Calculated properties

When a neutral H vacancy (site 1 of 3) in LiYB4H16 in P-42m (44-atom cell, from the pure elements) is calculated with HSE06+D3(BJ) (remark: doubtful: it includes the strain energy of another functional's geometry), the ΔEf is 2.01 eV.
We ran r2SCAN meta-GGA on the point defect Vac_Al[0] (site 1 of 2) in Sc4Al3N7 in C2/m (42-atom host supercell, chemical potentials taken from the elemental phases) and found that its ΔEf is 8.21 eV.
When a neutral Se vacancy in Mg2SeTe in R3m (52-atom cell, from the pure elements) is calculated with PET-OMAD-S (machine-learned potential), the ΔEf is 3.98 eV.
We ran DFT (PBEsol) on a neutral Zr vacancy in ZrBi in P213 (32-atom cell, Zr-rich) and found that its ΔEf is 2.09 eV.
We ran r2SCAN+rVV10 on the point defect Cu_i[0] in cubic antiperovskite Na3TeH (40-atom host supercell, chemical potentials taken from the elemental phases) (remark: doubtful) and found that its ΔEf is 3.27 eV.
We ran HSE06 hybrid DFT on a neutral Al vacancy in Sr3TiAl2O9 in P-3m1 (45-atom cell, from the pure elements) (remark: doubtful: it includes the strain energy of another functional's geometry) and found that its ΔEf is 15.56 eV.
When the point defect Ta_Fe[0] in Ta6VFe in I4/mmm (32-atom host supercell, chemical potentials taken from the elemental phases) is calculated with r2SCAN+rVV10 (remark: doubtful: it includes the strain energy of another functional's geometry), the ΔEf is 0.14 eV.
When the point defect Vac_Nb[0] (4-fold site) in ZnTiNb2O8 in P2 (24-atom host supercell, chemical potentials taken from the elemental phases) is calculated with MACE-MPA-0 (machine-learned potential), the ΔEf is 15.05 eV.
When the point defect Vac_Se[0] in Cu2GeSeTe2 in Cmc2_1 (36-atom host supercell, chemical potentials taken from the elemental phases) is calculated with r2SCAN+SOC (remark: doubtful: it includes the strain energy of another functional's geometry), the ΔEf is 1.49 eV.
We ran DFT (PBEsol) on a neutral Ga vacancy (site 2 of 3) in Ba2PdZn3Ga4 in P-4m2 (30-atom cell, from the pure elements) and found that its ΔEf is 1.08 eV.
When the point defect Vac_Pt[0] (next to 6 Te) in Pt5Se6Te4 in P-1 (30-atom host supercell, chemical potentials taken from the elemental phases) is calculated with r2SCAN+rVV10, the ΔEf is 2.43 eV.
We ran vdW-DF-C09 on the point defect Vac_Co[0] (site 1 of 3) in NbCoAl in Amm2 (36-atom host supercell, chemical potentials taken from the elemental phases) (remark: doubtful: it includes the strain energy of another functional's geometry) and found that its ΔEf is 2.53 eV.
When the point defect Pt_i[0] in ScPt5Si in P4/mmm (28-atom host supercell, chemical potentials taken from the elemental phases) is calculated with optB86b-vdW (remark: doubtful: it includes the strain energy of another functional's geometry), the ΔEf is 3.05 eV.
We ran r2SCAN meta-GGA on the point defect Vac_Se[0] (site 2 of 2) in Pb8S4Se3Te in P-1 (32-atom host supercell, chemical potentials taken from the elemental phases) and found that its ΔEf is 2.63 eV.
When the point defect Cu_Pd[0] in PdCu2In in P4/mmm (32-atom host supercell, chemical potentials taken from the elemental phases) is calculated with r2SCAN+SOC, the ΔEf is 1.04 eV.
When the point defect Vac_Ag[0] in MgAgCl3 in R-3 (40-atom host supercell, chemical potentials taken from the elemental phases) is calculated with r2SCAN+D4, the ΔEf is 1.18 eV.
We ran DFT (PBEsol) on a neutral Ga-on-Pt antisite in Pt3In8Ga in Pm-3m (24-atom cell, from the pure elements) and found that its ΔEf is 1.59 eV.
We ran HSE06 hybrid DFT on a neutral La vacancy (site 4 of 4) in MgLa9Sn2 in P4/mmm (24-atom cell, from the pure elements) (remark: doubtful: it includes the strain energy of another functional's geometry) and found that its ΔEf is 1.20 eV.
We ran r2SCAN+D3(BJ)-ATM on the point defect Vac_In[0] (site 4 of 4) in In4Ga2AlP7 in R3m (42-atom host supercell, chemical potentials taken from the elemental phases) and found that its ΔEf is 4.38 eV.
We ran DFT-LDA on a neutral Mg vacancy in Mg2Ni3Si in R-3m (24-atom cell, from the pure elements) (remark: doubtful: the cell isn't fully relaxed) and found that its ΔEf is 2.03 eV.
We ran N12 on a neutral O vacancy (5-fold site) in Sr6NbO8 in Fm-3m (30-atom cell, from the pure elements) and found that its ΔEf is 6.06 eV.
We ran DFT (PBEsol) on a neutral In vacancy (10-fold site) in SrIr2In9 in P6/mmm (36-atom cell, from the pure elements) and found that its ΔEf is 0.90 eV.
We ran r2SCAN meta-GGA on the point defect Zn_Mg[0] (site 2 of 2) in Mg2Zn4S5Se in Cm (36-atom host supercell, chemical potentials taken from the elemental phases) and found that its ΔEf is 1.35 eV.
When the point defect Vac_Ga[0] (site 7 of 8) in Ga8P2As3Sb3 in P3m1 (48-atom host supercell, chemical potentials taken from the elemental phases) is calculated with DFT (PBEsol), the ΔEf is 3.44 eV.